Calculations on MgLi2Br3Cl in #38 with PBEsol yield an electron effective mass of 0.34 m0. Calculations on RhCsFrF5 in #47 with r2SCAN (remark: doubtful) yield an electron effective mass of 0.77 m0. Calculations on YZnAsS in R-3m with r2SCAN+D3(BJ) yield an electron effective mass of 0.15 m0. Calculations on SnAl2Se in #122 with LDA yield an electron effective mass of 0.07 m0. With vdW-DF-cx, we obtain for CdZn4Te5 in R3m an electron effective mass of 0.07 m0. With LDA+SOC, we obtain for Li2NaSb in #160 an electron effective mass of 0.12 m0. Calculations on SnHfSr2O6 in #12 with TASK yield an electron effective mass of 0.50 m0. With WC, we obtain for AuRbICl in #160 an electron effective mass of 0.62 m0. Calculations on GaAcCaO4 in #107 with r2SCAN yield an electron effective mass of 0.56 m0. With r2SCAN, we obtain for SrCs2H4 in #139 an electron effective mass of 0.72 m0. Calculations on SbLaO3 in #160 with PBEsol+SOC yield an electron effective mass of 0.80 m0. With r2SCAN, we obtain for AgLi2PS4 in #121 an electron effective mass of 0.68 m0. With r2SCAN, we obtain for ZrCu2Na2O4 in #12 an electron effective mass of 0.68 m0. Calculations on Zn2LiNaI6 in #8 with PBEsol yield an electron effective mass of 0.31 m0. Calculations on IrRbS2 in #166 with r2SCAN+D3(BJ)-ATM yield an electron effective mass of 0.39 m0. Calculations on HgNaCsSe2 in #119 with r2SCAN yield an electron effective mass of 0.18 m0. Calculations on CdK2RbCsAs2 in #160 with PBEsol yield an electron effective mass of 0.26 m0. Calculations on AgTlSnCl6 in P312 with r2SCAN yield an electron effective mass of 1.16 m0. Calculations on Be2Si2BiSb3 in C2 with PBEsol (remark: doubtful: the gap is so narrow that the bands may be inverted) yield an electron effective mass of 0.30 m0. With rVV10, we obtain for ReNb3S8 in #160 an electron effective mass of 1.39 m0. With OFR2, we obtain for AgBTeSe in #24 an electron effective mass of 0.20 m0. With r2SCAN, we obtain for HfNa2BaSe3S in #8 an electron effective mass of 0.96 m0. Calculations on HgZn3S2Se2 in Pm with PBEsol yield an electron effective mass of 0.09 m0. Calculations on AlYN2 in #156 with PBEsol yield an electron effective mass of 0.25 m0.